Simulation summary

Compound, Symmetry, Functional, Remark, "E_mix (ref. Sc3Ga2Al3N8 and Sc3B2Al3N8, both Pm) [meV atom⁻¹]"
monoclinic Sc3GaBAl3N8, #6, r2SCAN, doubtful: the cell and its end members may not have kept one structure, 33.61